Computed values

amorphous SiO₂ with a surface OH density of 4.1 nm⁻², band of the Si-O stretch of OH bonded to Si (the 2nd highest in wavenumber of 3 such; one mode per cell) at the reacting site after the step (O)2Hf(NEtMe)2* + H2O → (O)2Hf(NEtMe)(OH)* + HNEtMe (earlier: Hf(NEtMe)4 binds at O-H and loses NEtMe as HNEtMe, then the grafted group loses NEtMe as HNEtMe to another O-H), 1.5 nm² supercell / r²SCAN+rVV10 (remark: such values missed their lab check in r2SCAN+rVV10; one small patch, and a learned potential made the glass; the product may have lower forms) / ω_harm: 1016 1/cm